{"compound": "monoclinic hafnia", "space_group": "P2_1/c", "system": "C_i center, net spin 1 μB at charge +1 and 0 μB at charge 0", "method": "HISS", "remark": "the host also self-traps holes; from an extrapolated curve; such barriers missed their lab check, and real ones can be far lower", "classical hole capture barrier at charge 0 from the configuration coordinate diagram [eV]": 1.92}